Computed values

r2SCAN+U gives Na4Ni5(PO4)2(P2O7)2 (space group #14) a conduction-band density-of-states effective mass of 14 m_0, an effective DOS Nc (T = 300 K) of 1.4e+21 per cm³, a CB1–CB2 separation within the CBM spin channel of 0.00 eV, an energy of the opposite-spin conduction band minimum above the CBM of 0.00 eV, an effective mass (holes) of 6.6 m_0 and a DOS effective mass m*_DOS (holes) of 3.7 m_0.
r²SCAN predicts that BiAlRuO6 (space group #102) has a conduction-band density-of-states effective mass of 0.45 m_0, an effective DOS Nc (T = 300 K) of 7.7e+18 per cm³, a CB1–CB2 separation within the CBM spin channel of 0.04 eV, an effective mass (holes) of 1.5 m_0, a DOS effective mass m*_DOS (holes) of 5.8 m_0 and a valence band effective density of states Nv at 300 K of 3.5e+20 per cm³.
r²SCAN gives CsKPbO3 (space group C2/c) a conduction-band density-of-states effective mass of 0.54 m_0, an effective DOS Nc (T = 300 K) of 9.9e+18 per cm³, a gap to the next-higher conduction band of 1.89 eV, an effective mass (holes) of 3.1 m_0, a DOS effective mass m*_DOS (holes) of 11 m_0 and a valence band effective density of states Nv at 300 K of 8.6e+20 per cm³.
r²SCAN predicts that 9R-zinc(II) sulfide has a conduction-band density-of-states effective mass of 0.20 m_0, an effective DOS Nc (T = 300 K) of 2.3e+18 per cm³, a gap to the next-higher conduction band of 1.01 eV, an effective mass (holes) of 1.0 m_0, a DOS effective mass m*_DOS (holes) of 1.8 m_0 and a valence band effective density of states Nv at 300 K of 5.8e+19 per cm³. As measured, ZnS (phase not stated) has a hole mass of 0.58 m_e.
r2SCAN+U gives BaHo2NiO5 (space group Immm) a conduction-band density-of-states effective mass of 0.76 m_0, an effective DOS Nc (T = 300 K) of 1.7e+19 per cm³, a CB1–CB2 separation within the CBM spin channel of 0.73 eV, an effective mass (holes) of 1.6 m_0, a DOS effective mass m*_DOS (holes) of 2.5 m_0 and a valence band effective density of states Nv at 300 K of 1e+20 per cm³.
r2SCAN+rVV10 gives C19H16N4S (space group #2) a conduction-band density-of-states effective mass of 9.2 m_0, an effective DOS Nc (T = 300 K) of 7.1e+20 per cm³, a gap to the next-higher conduction band of 0.07 eV, an effective mass (holes) of 7.9 m_0, a DOS effective mass m*_DOS (holes) of 6.5 m_0 and a valence band effective density of states Nv at 300 K of 4.2e+20 per cm³.
r²SCAN gives BaZn3V2O8(OH)2 (space group R-3m) a conduction-band density-of-states effective mass of 6.7 m_0, an effective DOS Nc (T = 300 K) of 4.4e+20 per cm³, a gap to the next-higher conduction band of 0.16 eV, an effective mass (holes) of 2.7 m_0, a DOS effective mass m*_DOS (holes) of 4.9 m_0 and a valence band effective density of states Nv at 300 K of 2.8e+20 per cm³.
r²SCAN gives BaPdPtO6 (space group P312) a conduction-band density-of-states effective mass of 4.2 m_0, an effective DOS Nc (T = 300 K) of 2.2e+20 per cm³, a CB1–CB2 separation within the CBM spin channel of 0.00 eV, an effective mass (holes) of 7.6 m_0, a DOS effective mass m*_DOS (holes) of 12 m_0 and a valence band effective density of states Nv at 300 K of 1e+21 per cm³.
r²SCAN gives La4Ti3O12 (space group R-3) a conduction-band density-of-states effective mass of 7.9 m_0, an effective DOS Nc (T = 300 K) of 5.5e+20 per cm³, a gap to the next-higher conduction band of 0.00 eV, an effective mass (holes) of 2.6 m_0, a DOS effective mass m*_DOS (holes) of 4.5 m_0 and a valence band effective density of states Nv at 300 K of 2.4e+20 per cm³.
r2SCAN+rVV10 predicts that Tl2ThBr6 (space group #14) has a conduction-band density-of-states effective mass of 11 m_0, an effective DOS Nc (T = 300 K) of 8.7e+20 per cm³, a gap to the next-higher conduction band of 0.00 eV, an effective mass (holes) of 1.9 m_0, a DOS effective mass m*_DOS (holes) of 2.9 m_0 and a valence band effective density of states Nv at 300 K of 1.3e+20 per cm³.
r2SCAN+rVV10 predicts that C8H28Cl8N4O2Sn (space group #2) has a conduction-band density-of-states effective mass of 2.5 m_0, an effective DOS Nc (T = 300 K) of 9.9e+19 per cm³, a gap to the next-higher conduction band of 2.78 eV, an effective mass (holes) of 12 m_0, a DOS effective mass m*_DOS (holes) of 9.4 m_0 and a valence band effective density of states Nv at 300 K of 7.2e+20 per cm³.
r2SCAN+rVV10 gives Tl2SrNb2O7 (space group #12) a conduction-band density-of-states effective mass of 1.3 m_0, an effective DOS Nc (T = 300 K) of 3.9e+19 per cm³, a gap to the next-higher conduction band of 0.09 eV, an effective mass (holes) of 1.1 m_0, a DOS effective mass m*_DOS (holes) of 1.7 m_0 and a valence band effective density of states Nv at 300 K of 5.8e+19 per cm³.
r2SCAN+rVV10 predicts that K3Sm3HfS8 (space group #166) has a conduction-band density-of-states effective mass of 0.67 m_0, an effective DOS Nc (T = 300 K) of 1.4e+19 per cm³, a gap to the next-higher conduction band of 0.31 eV, an effective mass (holes) of 0.89 m_0, a DOS effective mass m*_DOS (holes) of 2.0 m_0 and a valence band effective density of states Nv at 300 K of 6.9e+19 per cm³.
r²SCAN gives Lu2PuO6 (space group #71) a conduction-band density-of-states effective mass of 9.1 m_0, an effective DOS Nc (T = 300 K) of 6.9e+20 per cm³, a CB1–CB2 separation within the CBM spin channel of 0.40 eV, an effective mass (holes) of 1.5 m_0, a DOS effective mass m*_DOS (holes) of 2.4 m_0 and a valence band effective density of states Nv at 300 K of 9.5e+19 per cm³.
r²SCAN predicts that Rb2PbHgF6 (space group #225) has a conduction-band density-of-states effective mass of 1.5 m_0, an effective DOS Nc (T = 300 K) of 4.4e+19 per cm³, a gap to the next-higher conduction band of 3.12 eV, an effective mass (holes) of 0.75 m_0, a DOS effective mass m*_DOS (holes) of 2.2 m_0 and a valence band effective density of states Nv at 300 K of 8.3e+19 per cm³.
r²SCAN predicts that barium vanadium trisulfide (space group #9) has a conduction-band density-of-states effective mass of 2.5 m_0, an effective DOS Nc (T = 300 K) of 9.7e+19 per cm³, a CB1–CB2 separation within the CBM spin channel of 0.00 eV, an energy of the opposite-spin conduction band minimum above the CBM of 0.19 eV, an effective mass (holes) of 4.7 m_0 and a DOS effective mass m*_DOS (holes) of 3.9 m_0.